Simulation summary

formula & space group & case & theory & remark & result & experimental value \\
\hline
tetragonal Al$_{5}$Co$_{4}$Mo & P4/mmm, tetragonal & -1.2% (001) biaxial strain & HSE03 & - & electronic DOS in a window of about ±0.2 eV centered on the Fermi energy 0.365 states/eV per atom; total energy per atom referenced to zero strain 4.397 meV atom⁻¹; average of the two in-plane principal stresses (tension taken as positive) -4.721 GPa & - \\
K2NiF4-type VSr$_{2}$O$_{4}$ & - & -1.5% (100) biaxial strain & LAK & - & electronic DOS in a window of about ±0.2 eV centered on the Fermi energy 0.283 states/eV per atom; spin polarization P close to the Fermi level 99.45 %; largest local magnetic moment (spin contribution) 0.994 Bohr magnetons & - \\
hcp Y & P6$_{3}$/mmc, hexagonal & - & BEEF-vdW & - & electronic DOS in a window of about ±0.2 eV centered on the Fermi energy 1.997 states/eV per atom; average Fermi velocity 2.702 10⁵ m/s; arithmetic mean of the Voigt and Reuss shear moduli 26.55 GPa; E$_{VRH}$ 65.99 GPa; ν (Hill average) 0.243; polycrystalline longitudinal elastic wave velocity v$_{l}$ 4.152 km s⁻¹ & shear modulus = 25.5 GPa (α), Young's modulus = 64.1 GPa (275 K), Poisson's ratio = 0.265 (derived from other measured elastic data), longitudinal speed of sound = 4280 m/s (α) \\
orthorhombic CuTa$_{3}$ & Cmmm, orthorhombic & at 8 gigapascals & r2SCAN & - & electronic DOS in a window of about ±0.2 eV centered on the Fermi energy 0.793 states/eV per atom; average Fermi velocity 4.478 10⁵ m/s & - \\
GaAlBi2 & P63mc & - & LDA & doubtful & electronic DOS in a window of about ±0.2 eV centered on the Fermi energy 0.450 states/eV per atom & - \\
trigonal Hf$_{3}$S$_{4}$SeTe & P3m1, trigonal & -0.8% (0001) biaxial strain & HSE06+D3(BJ) & - & electronic DOS in a window of about ±0.2 eV centered on the Fermi energy 0.149 states/eV per atom & - \\
SrNi2GaAl & I-4m2 & - & r2SCAN+rVV10 & - & electronic DOS in a window of about ±0.2 eV centered on the Fermi energy 0.611 states/eV per atom & - \\
CaCdAl4Ge2 & R-3m & - & BEEF-vdW & - & electronic DOS in a window of about ±0.2 eV centered on the Fermi energy 0.226 states/eV per atom & - \\
trigonal Sn$_{3}$S$_{4}$Te$_{2}$ & P-3m1, trigonal & fixed Ti$_{3}$S$_{4}$Te$_{2}$ cell & mBEEF & - & electronic DOS in a window of about ±0.2 eV centered on the Fermi energy 0.391 states/eV per atom & - \\
tetragonal Ni$_{3}$Co$_{3}$FeMn & P4mm, tetragonal & +3.6% (001) biaxial strain & PBEsol & - & electronic DOS in a window of about ±0.2 eV centered on the Fermi energy 1.157 states/eV per atom; spin polarization P close to the Fermi level -7.93 %; largest local magnetic moment (spin contribution) 2.734 Bohr magnetons; total energy per atom referenced to zero strain 18.53 meV atom⁻¹; average of the two in-plane principal stresses (tension taken as positive) 7.308 GPa & - \\
V2MoTe6 & C2/m & - & rMS-RPBEl & doubtful & electronic DOS in a window of about ±0.2 eV centered on the Fermi energy 0.364 states/eV per atom & - \\
SmCo3B2 & P6/mmm & uniaxial [0001] strain of -3.6%, laterally clamped & PBEsol & - & electronic DOS in a window of about ±0.2 eV centered on the Fermi energy 1.870 states/eV per atom; spin polarization P close to the Fermi level 69.66 %; largest local magnetic moment (spin contribution) 5.284 Bohr magnetons; total energy per atom referenced to zero strain 11.86 meV atom⁻¹; stress along the uniaxial loading direction (positive for tension) -10.06 GPa & - \\
B11 AuTi & - & - & r2SCAN & - & electronic DOS in a window of about ±0.2 eV centered on the Fermi energy 0.493 states/eV per atom; average Fermi velocity 4.221 10⁵ m/s & - \\
hexagonal PdCo$_{7}$ & P-6m2, hexagonal & - & PBEsol & - & electronic DOS in a window of about ±0.2 eV centered on the Fermi energy 0.836 states/eV per atom; spin polarization P close to the Fermi level -61.96 %; largest local magnetic moment (spin contribution) 1.710 Bohr magnetons & - \\
tetragonal IrPtBaSi$_{2}$ & I-4m2, tetragonal & fixed BaPtIrGe$_{2}$ cell & MS0 & - & electronic DOS in a window of about ±0.2 eV centered on the Fermi energy 0.382 states/eV per atom & - \\
tetragonal Zr$_{2}$YN$_{3}$ & I4/mmm, tetragonal & - & PBEsol & - & electronic DOS in a window of about ±0.2 eV centered on the Fermi energy 0.266 states/eV per atom & - \\